{"formula": "Cu3ThLaBaSb4", "sg": "Cc, #9", "case": "temperature: 300, bands: hse06, carriers: holes, doping: 19", "xc": "AMSET without the carriers' screening of phonons (r²SCAN's bands fitted to HSE06's, with spin-orbit coupling)", "Seebeck coefficient calculated with AMSET at 300 K and a hole concentration of 10¹⁹ cm⁻³ [μV K⁻¹]": 326, "p-type PF_max (AMSET, 300 K) [μW/(cm K²)]": 34.1, "peak thermoelectric power factor (PF) for holes along the most favorable axis calculated with AMSET at 300 K [μW/(cm K²)]": 35.2, "AMSET peak σS² along the most favorable axis divided by σS² along the least favorable axis at equal p-type doping and 300 K": 1.1, "maximum p-type thermoelectric figure of merit at 300 K (assumed κL)": 0.60}
{"formula": "lithium bismuth selenide (LiBiSe2)", "sg": "R-3m, #166", "case": "temperature: 300, bands: hse06, carriers: holes, doping: 19", "xc": "AMSET without the carriers' screening of phonons (r²SCAN's bands fitted to HSE06's, with spin-orbit coupling)", "Seebeck coefficient calculated with AMSET at 300 K and a hole concentration of 10¹⁹ cm⁻³ [μV K⁻¹]": 258, "p-type PF_max (AMSET, 300 K) [μW/(cm K²)]": 3.7, "peak thermoelectric power factor (PF) for holes along the most favorable axis calculated with AMSET at 300 K [μW/(cm K²)]": 5.7, "AMSET peak σS² along the most favorable axis divided by σS² along the least favorable axis at equal p-type doping and 300 K": 2.1, "maximum p-type thermoelectric figure of merit at 300 K (assumed κL)": 0.09}
{"formula": "zincblende beryllium telluride", "xc": "AMSET (r²SCAN's bands fitted to HSE06's, with spin-orbit coupling)", "Seebeck coefficient calculated with AMSET at 300 K and a hole concentration of 10¹⁹ cm⁻³ [μV K⁻¹]": 251, "polar optical phonon scattering rate of holes in the pure crystal at 300 K [per ps]": 6.2, "ratio of POP to total scattering rate for holes in the pristine crystal at T = 300 K [%]": 61}
{"formula": "RuInGa2 intermetallic", "sg": "P21/c, #14", "case": "temperature: 300, bands: hse06, carriers: holes, doping: 19", "xc": "AMSET without the carriers' screening of phonons (r²SCAN's bands fitted to HSE06's, with spin-orbit coupling)", "Seebeck coefficient calculated with AMSET at 300 K and a hole concentration of 10¹⁹ cm⁻³ [μV K⁻¹]": 271, "p-type PF_max (AMSET, 300 K) [μW/(cm K²)]": 26.4, "peak thermoelectric power factor (PF) for holes along the most favorable axis calculated with AMSET at 300 K [μW/(cm K²)]": 40.3, "AMSET peak σS² along the most favorable axis divided by σS² along the least favorable axis at equal p-type doping and 300 K": 2.6, "maximum p-type thermoelectric figure of merit at 300 K (assumed κL)": 0.57}
{"formula": "Ba3Th3Au6Sb8", "sg": "R3", "case": "temperature: 300, bands: hse06, carriers: holes, doping: 19", "xc": "AMSET without the carriers' screening of phonons (r²SCAN's bands fitted to HSE06's, with spin-orbit coupling)", "Seebeck coefficient calculated with AMSET at 300 K and a hole concentration of 10¹⁹ cm⁻³ [μV K⁻¹]": 378, "p-type PF_max (AMSET, 300 K) [μW/(cm K²)]": 24.0, "peak thermoelectric power factor (PF) for holes along the most favorable axis calculated with AMSET at 300 K [μW/(cm K²)]": 24.9, "AMSET peak σS² along the most favorable axis divided by σS² along the least favorable axis at equal p-type doping and 300 K": 1.1, "maximum p-type thermoelectric figure of merit at 300 K (assumed κL)": 0.55}
{"formula": "2H-LiTaSe2", "sg": "P63/mmc", "case": "temperature: 300, bands: hse06, carriers: holes, doping: 19", "xc": "AMSET without the carriers' screening of phonons (r²SCAN's bands fitted to HSE06's, with spin-orbit coupling)", "Seebeck coefficient calculated with AMSET at 300 K and a hole concentration of 10¹⁹ cm⁻³ [μV K⁻¹]": 308, "p-type PF_max (AMSET, 300 K) [μW/(cm K²)]": 17.8, "peak thermoelectric power factor (PF) for holes along the most favorable axis calculated with AMSET at 300 K [μW/(cm K²)]": 24.4, "AMSET peak σS² along the most favorable axis divided by σS² along the least favorable axis at equal p-type doping and 300 K": 5.2, "maximum p-type thermoelectric figure of merit at 300 K (assumed κL)": 0.42}
{"formula": "BiCuTe2", "sg": "P3m1", "case": "temperature: 300, bands: hse06, carriers: holes, doping: 19", "xc": "AMSET without the carriers' screening of phonons (r²SCAN's bands fitted to HSE06's, with spin-orbit coupling)", "Seebeck coefficient calculated with AMSET at 300 K and a hole concentration of 10¹⁹ cm⁻³ [μV K⁻¹]": 279, "p-type PF_max (AMSET, 300 K) [μW/(cm K²)]": 35.6, "peak thermoelectric power factor (PF) for holes along the most favorable axis calculated with AMSET at 300 K [μW/(cm K²)]": 47.5, "AMSET peak σS² along the most favorable axis divided by σS² along the least favorable axis at equal p-type doping and 300 K": 4.0, "maximum p-type thermoelectric figure of merit at 300 K (assumed κL)": 0.62}
{"formula": "thallium bismuth telluride (TlBiTe2)", "sg": "R3m, #160", "case": "temperature: 300, bands: hse06, carriers: holes, doping: 19", "xc": "AMSET without the carriers' screening of phonons (r²SCAN's bands fitted to HSE06's, with spin-orbit coupling)", "Seebeck coefficient calculated with AMSET at 300 K and a hole concentration of 10¹⁹ cm⁻³ [μV K⁻¹]": 115, "p-type PF_max (AMSET, 300 K) [μW/(cm K²)]": 15.1, "peak thermoelectric power factor (PF) for holes along the most favorable axis calculated with AMSET at 300 K [μW/(cm K²)]": 16.2, "AMSET peak σS² along the most favorable axis divided by σS² along the least favorable axis at equal p-type doping and 300 K": 1.2, "maximum p-type thermoelectric figure of merit at 300 K (assumed κL)": 0.24}
{"formula": "silver tantalum telluride (Ag3TaTe4)", "sg": "P-43m, #215", "case": "temperature: 300, bands: hse06, carriers: holes, doping: 19", "xc": "AMSET without the carriers' screening of phonons (r²SCAN's bands fitted to HSE06's, with spin-orbit coupling)", "Seebeck coefficient calculated with AMSET at 300 K and a hole concentration of 10¹⁹ cm⁻³ [μV K⁻¹]": 276, "p-type PF_max (AMSET, 300 K) [μW/(cm K²)]": 14.0, "peak thermoelectric power factor (PF) for holes along the most favorable axis calculated with AMSET at 300 K [μW/(cm K²)]": 14.0, "AMSET peak σS² along the most favorable axis divided by σS² along the least favorable axis at equal p-type doping and 300 K": 1.0, "maximum p-type thermoelectric figure of merit at 300 K (assumed κL)": 0.34}
{"formula": "La3Au3Bi4 intermetallic", "sg": "I-43d, #220", "case": "temperature: 300, bands: hse06, carriers: holes, doping: 19", "xc": "AMSET without the carriers' screening of phonons (r²SCAN's bands fitted to HSE06's, with spin-orbit coupling)", "Seebeck coefficient calculated with AMSET at 300 K and a hole concentration of 10¹⁹ cm⁻³ [μV K⁻¹]": 418, "p-type PF_max (AMSET, 300 K) [μW/(cm K²)]": 81.0, "peak thermoelectric power factor (PF) for holes along the most favorable axis calculated with AMSET at 300 K [μW/(cm K²)]": 81.0, "AMSET peak σS² along the most favorable axis divided by σS² along the least favorable axis at equal p-type doping and 300 K": 1.0, "maximum p-type thermoelectric figure of merit at 300 K (assumed κL)": 1.13}
{"formula": "BeGeN2", "sg": "Pna21", "xc": "AMSET (r²SCAN's bands fitted to HSE06's, with spin-orbit coupling)", "Seebeck coefficient calculated with AMSET at 300 K and a hole concentration of 10¹⁹ cm⁻³ [μV K⁻¹]": 357, "hole mobility μh at 300 K along the second-highest-mobility axis (AMSET) [cm² V⁻¹ s⁻¹]": 88, "polar optical phonon scattering rate of holes in the pure crystal at 300 K [per ps]": 9.2, "ratio of POP to total scattering rate for holes in the pristine crystal at T = 300 K [%]": 83, "AMSET peak σS² along the most favorable axis divided by σS² along the least favorable axis at equal p-type doping and 300 K": 1.3, "peak thermoelectric power factor (PF) for holes along the most favorable axis calculated with AMSET at 300 K [μW/(cm K²)]": 25.0}
{"formula": "KTl3Cu4O4", "sg": "Cm", "case": "temperature: 300, bands: hse06, carriers: holes, doping: 19", "xc": "AMSET without the carriers' screening of phonons (r²SCAN's bands fitted to HSE06's, with spin-orbit coupling)", "Seebeck coefficient calculated with AMSET at 300 K and a hole concentration of 10¹⁹ cm⁻³ [μV K⁻¹]": 358, "p-type PF_max (AMSET, 300 K) [μW/(cm K²)]": 2.8, "peak thermoelectric power factor (PF) for holes along the most favorable axis calculated with AMSET at 300 K [μW/(cm K²)]": 4.7, "AMSET peak σS² along the most favorable axis divided by σS² along the least favorable axis at equal p-type doping and 300 K": 3.7, "maximum p-type thermoelectric figure of merit at 300 K (assumed κL)": 0.07}
{"formula": "half-Heusler SnCoTa", "sg": "F-43m, #216", "case": "temperature: 300, bands: hse06, carriers: holes, doping: 19", "xc": "AMSET without the carriers' screening of phonons (r²SCAN's bands fitted to HSE06's, with spin-orbit coupling)", "Seebeck coefficient calculated with AMSET at 300 K and a hole concentration of 10¹⁹ cm⁻³ [μV K⁻¹]": 426, "p-type PF_max (AMSET, 300 K) [μW/(cm K²)]": 77.7, "peak thermoelectric power factor (PF) for holes along the most favorable axis calculated with AMSET at 300 K [μW/(cm K²)]": 77.7, "AMSET peak σS² along the most favorable axis divided by σS² along the least favorable axis at equal p-type doping and 300 K": 1.0, "maximum p-type thermoelectric figure of merit at 300 K (assumed κL)": 0.89}
{"formula": "silver cadmium tin telluride (Ag2CdSnTe4)", "sg": "I-4, #82", "case": "temperature: 300, bands: hse06, carriers: holes, doping: 19", "xc": "AMSET without the carriers' screening of phonons (r²SCAN's bands fitted to HSE06's, with spin-orbit coupling)", "Seebeck coefficient calculated with AMSET at 300 K and a hole concentration of 10¹⁹ cm⁻³ [μV K⁻¹]": 259, "p-type PF_max (AMSET, 300 K) [μW/(cm K²)]": 11.5, "peak thermoelectric power factor (PF) for holes along the most favorable axis calculated with AMSET at 300 K [μW/(cm K²)]": 11.7, "AMSET peak σS² along the most favorable axis divided by σS² along the least favorable axis at equal p-type doping and 300 K": 1.1, "maximum p-type thermoelectric figure of merit at 300 K (assumed κL)": 0.28}
{"formula": "silver gold niobium telluride (Ag3Au3Nb2Te8)", "sg": "R3m, #160", "case": "temperature: 300, bands: hse06, carriers: holes, doping: 19", "xc": "AMSET without the carriers' screening of phonons (r²SCAN's bands fitted to HSE06's, with spin-orbit coupling)", "Seebeck coefficient calculated with AMSET at 300 K and a hole concentration of 10¹⁹ cm⁻³ [μV K⁻¹]": 267, "p-type PF_max (AMSET, 300 K) [μW/(cm K²)]": 15.6, "peak thermoelectric power factor (PF) for holes along the most favorable axis calculated with AMSET at 300 K [μW/(cm K²)]": 15.7, "AMSET peak σS² along the most favorable axis divided by σS² along the least favorable axis at equal p-type doping and 300 K": 1.0, "maximum p-type thermoelectric figure of merit at 300 K (assumed κL)": 0.37}
{"formula": "vanadium cobalt silicide (VCoSi)", "sg": "F-43m, #216", "case": "temperature: 300, bands: hse06, carriers: holes, doping: 19", "xc": "AMSET without the carriers' screening of phonons (r²SCAN's bands fitted to HSE06's, with spin-orbit coupling)", "Seebeck coefficient calculated with AMSET at 300 K and a hole concentration of 10¹⁹ cm⁻³ [μV K⁻¹]": 479, "p-type PF_max (AMSET, 300 K) [μW/(cm K²)]": 125.2, "peak thermoelectric power factor (PF) for holes along the most favorable axis calculated with AMSET at 300 K [μW/(cm K²)]": 125.2, "AMSET peak σS² along the most favorable axis divided by σS² along the least favorable axis at equal p-type doping and 300 K": 1.0, "maximum p-type thermoelectric figure of merit at 300 K (assumed κL)": 1.61}